First-principles data

Crystal & System & Functional & Shear modulus [GPa] & E-modulus [GPa] \\
\hline
chromium gallium carbide MAX phase & no spin & r2SCAN meta-GGA & 136 & 333 \\